Calculated properties

Crystal; Symmetry; Case; Theory; Result
A15 AuTa₃; Pm3̄n; +1% uniaxial deformation along [001], cell otherwise fixed; r²SCAN; minimum optical phonon frequency ω_min at the Γ point (imaginary modes negative) 71.87 cm⁻¹
SrLi₂Ag₂P₂; R3̄m; -; MACE-MPA-0 (machine-learned potential); bulk modulus K 56 GPa
ZnLa2; C2/c; -; HISS+SOC; density of states within about 0.2 eV of the Fermi energy 0.933 states/eV per atom
NaInTe2; P-4m2; -; PBEsol+D3(BJ); "stiffness matrix element C11 48.36 GPa; stiffness matrix element C12 11.24 GPa; stiffness matrix element C13 21.60 GPa; stiffness matrix element C33 41.47 GPa; stiffness matrix element C44 -9.41 GPa"